Calculated properties

| Crystal | Symmetry | System | Method | Remark | Result |
|---|---|---|---|---|---|
| Sc2 Se7 Ti2 | #12 | - | LDA+U | - | electron band mass 0.70 m0 |
| In2Ga3P5 | C2 | on the lattice of In2Ga3As5 | PBE+D3 | doubtful: the gap is so narrow that the bands may be inverted | hole effective mass m_h* harmonically averaged over directions 0.066 m0 |
| C3 Ge5 Si8 | #8 | +2.4% (001) biaxial strain, out-of-plane dimension fixed | GGA-PBEsol | - | density of states within about 0.4 eV of the Fermi energy 0.153 states/eV per atom; avg. in-plane stress (+ = tension) 5.649 GPa |
| Al2 As1 Ga1 Sb2 | #6 | - | PET-OMat-S (machine-learned potential) | without LO-TO splitting | highest Γ-point phonon frequency 336 cm⁻¹ |
| Al5 In1 | #10 | +1.2% [001] uniaxial strain | GGA-PBE | - | distance from In to its farthest first-shell neighbor 3.091 Å; average lateral strain -0.207 % |
| Li₂S₃ (dilithium trisulfide) | #36 | - | GGA-PBEsol | - | cell volume per atom 18.1 Å³/atom |
| V2ZrSi2 | I4/mmm | - | MACE-MPA-0 (machine-learned potential) | - | softest optical mode frequency at q = 0 (negative if unstable) 116.0 cm⁻¹ |
| Lu1 O7 Sc1 Ti2 | #12 | - | HSE06 | - | calculated E_g 5.41 eV |
| Ga1 In2 Sb3 | #156 | +1% (0001) biaxial strain | GGA-PBEsol | - | lattice constant a 4.562 Å; unit-cell edge length c 11.01 Å; density ρ 5.560 g/cm^3; avg. NN distance r_NN 2.746 Å; shortest bond length from Sb to its first coordination sphere 2.655 Å; distance from Sb to its farthest first-shell neighbor 2.825 Å |
| δ-titanium(III) nitride | - | -1.2% [111] uniaxial strain | SevenNet-0 (machine-learned potential) | - | softest optical mode frequency at q = 0 (negative if unstable) 485.7 cm⁻¹ |
| Ge2 Sc2 Te5 | #164 | - | rev-vdW-DF2 | - | lattice constant a 4.169 Å; unit-cell edge length c 17.07 Å; density ρ 5.645 g/cm^3; avg. NN distance r_NN 2.916 Å; shortest bond length from Ge to its first coordination sphere 2.964 Å; distance from Ge to its farthest first-shell neighbor 2.993 Å |
| PrY | R-3m | - | PET-OMat-S (machine-learned potential) | not the ground state | cell volume per atom 34.1 Å³/atom |
| Cr1 Mo1 O6 | #85 | - | GGA-PBE | doubtful | density ρ 3.432 g/cm^3; avg. NN distance r_NN 1.714 Å; lattice constant a 4.928 Å; unit-cell edge length c 9.721 Å; average nearest-neighbor distance at the 5-coordinate Cr site 1.753 Å |
| Cu3 Mg2 O5 | #160 | - | SevenNet-0 (machine-learned potential) | without LO-TO splitting | highest Γ-point phonon frequency 505 cm⁻¹ |
| Al1 As1 In1 P1 | #160 | +1% (0001) biaxial strain | GGA-PBEsol | without LO-TO splitting | highest Γ-point phonon frequency 366 cm⁻¹ |
| Sn2GeSiO8 | Pmmm | - | MACE-MPA-0 (machine-learned potential) | - | Hill shear modulus 105.0 GPa; VRH-averaged elastic modulus E 268.5 GPa; VRH Poisson's ratio 0.278; longitudinal sound velocity v_l (polycrystalline) 7.565 km/s; v_t (polycrystal) 4.194 km/s; elastic-constant Debye temperature T_D 629.2 K |